Crystal & System & Functional & Remark & Quadrupole coupling constant C_Q of ¹¹⁵In [MHz] \\
\hline
amorphous In-Ga-Zn oxide (In:Ga:Zn = 3:2:1) & In atom (bonded to 5 O; to 6 O without the defect; 2.92 Å from the defect) at interstitial H (charge +1; as a hydroxyl; nearest metals Ga at 2.4 Å, Ga at 2.6 Å, Ga at 2.6 Å, In at 2.6 Å and In at 2.9 Å) & HSE06 on r2SCAN geometries & such values missed their lab check, which had only other elements; a learned potential made the glass & 224 \\